DFT results

Crystal	Symmetry	System	Theory	Result
TiIr8(110) surface	I4/mmm, #139	film thickness 11.5 Å	GGA-PBEsol	electronic DOS in a window of about ±0.2 eV centered on the Fermi energy 1.214 states/eV per atom
Mn2AlO6(10-10) surface	P-31m, #162	film thickness 12.2 Å	r²SCAN	electronic DOS in a window of about ±0.2 eV centered on the Fermi energy 0.355 states/eV per atom; spin polarization near the Fermi level 99.97 %; max. atomic spin moment ms 2.500 μB